compound	space group	method	unscreened Drude plasma frequency ħω_p [eV]	lowest unscreened intraband plasma energy over electric-field directions [eV]	lowest plasmon energy ħω_pl [eV]	solar absorptivity of the opaque material [%]	daylight transmittance of a 10 nm film [%]	hyperbolic spectral bandwidth Δ(ħω) [eV]
EuAuSb	P63/mmc	r²SCAN+rVV10	1.58	0.71	12.22	55	20	0.00